Simulation summary

We ran PBEsol (partly with r2SCAN force constants) + T-matrix and Boltzmann transport on Fe on C's site in 3C-SiC [F-43m] (charge +2, 2 unpaired electrons, Fe relaxed off the site, like an interstitial beside a vacancy, no free-carrier scattering, 1e20 defects/cm³) (remark: the same calculation in r2SCAN missed its lab check on dopants that give free carriers; the defect's scattering is probably a little low; leaves out scattering by the defect's spin or reorientation; from a small supercell, whose images affect the defect strongly; rough, as it relaxed to another structure than r2SCAN's; that move may be an artifact of one k-point; rough, as its distortion may be an artifact of one k-point; sensitive to a small gap between the defect's levels) and found that its average inverse phonon lifetime due to defects at 2 THz is 1.6 ns⁻¹, its average inverse phonon lifetime due to defects at 3 THz is 28 ns⁻¹, its average inverse phonon lifetime due to defects at 4 THz is 210 ns⁻¹, its average inverse phonon lifetime due to defects at 6 THz is 220 ns⁻¹, its average inverse phonon lifetime due to defects at 8 THz is 220 ns⁻¹ and its average inverse phonon lifetime due to defects at 12 THz is 200 ns⁻¹.